Simulation summary

When orthorhombic Y12Co5Sb (Immm, no. 71) is calculated with DFT-r2SCAN, the E_form is -0.2 eV atom⁻¹.
When tetragonal FrSr2Ta3O10 (P4/mmm, no. 123) is calculated with DFT-r2SCAN, the E_form is -3.2 eV atom⁻¹.
When tetragonal CaNi4Ir2 (I4/mmm, no. 139) is calculated with DFT-r2SCAN, the E_form is -0.1 eV atom⁻¹.
When cubic K6NbAs3O (P2_13, no. 198) is calculated with r2SCAN+rVV10, the E_form is -1.0 eV atom⁻¹.
We ran r2SCAN+rVV10 on monoclinic Li2Ba2ThS5 (C2/m, no. 12) and found that its E_form is -2.2 eV atom⁻¹.
We ran r2SCAN+U on monoclinic Sr2La2MgMnO8 (C2/m, no. 12) and found that its E_form is -3.1 eV atom⁻¹.
We ran r2SCAN+rVV10 on monoclinic Y6Si2SbSe3 (C2/m, no. 12) and found that its E_form is -1.6 eV atom⁻¹.
We ran r2SCAN+rVV10 on trigonal CsNaTeCl6 (P312, no. 149) and found that its E_form is -1.4 eV atom⁻¹.